First-principles data

1. triclinic Se8 V9 (P1): r²SCAN formation energy -0.9 eV/atom
2. orthorhombic Ca1 O3 Ru1 (Cmcm), at 600 K: r²SCAN lattice thermal conductivity within one 100 nm grain (a) 10 W/(m K), lattice thermal conductivity within one 100 nm grain (b) 3.1 W/(m K), lattice thermal conductivity within one 100 nm grain (c) 5.9 W/(m K)
3. triclinic Ba2 Ga1 S5 Y1 (P-1), hole transport: HSE06 + spin-orbit coupling highest power factor over relaxation time (300 K) 5.0 ×10¹⁰ W/(m K² s), highest power factor over relaxation time (600 K) 11 ×10¹⁰ W/(m K² s), highest power factor over relaxation time (900 K) 15 ×10¹⁰ W/(m K² s)
4. triclinic As1 Ca1 O3 (P-1), electrons as charge carriers: HSE06 + spin-orbit coupling highest power factor over relaxation time (300 K) 8.7 ×10¹⁰ W/(m K² s), highest power factor over relaxation time (600 K) 16 ×10¹⁰ W/(m K² s), highest power factor over relaxation time (900 K) 22 ×10¹⁰ W/(m K² s)